{"formula": "In₂CuGe₂N₅", "sg": "Cc, no. 9", "xc": "r2SCAN", "calculated least direct gap [eV]": 0.21}